Calculations on oxygen vacancy in amorphous InGaZnO4 (structure 5, 168 atoms per cell) with HSE06 + transition-state theory with r²SCAN prefactors (remark: a learned potential made the glass; not checked against measurements; corrected for the glass's own relaxation) yield an Arrhenius activation energy of the defect diffusivity (q = +2, 100–400 °C) of 1.18 eV and a common logarithm of the pre-exponential diffusion constant D₀ in cm² s⁻¹, charge state +2, 100 to 400 °C of -1.6.